Computed values

hybrid DFT (HSE06) run on Au2BiMg(110) slab [P4/mmm], 9.7 Å film finished: theoretical band gap = 0.00 eV